Simulation summary

| Formula | Space group | Method | Volume per atom [Å³/atom] |
|---|---|---|---|
| La2NiZn3 | Pmm2 | MACE-MPA-0 (machine-learned potential) | 22.3 |
| CeSn | P6_3/mmc | HSE06 hybrid DFT | 32.1 |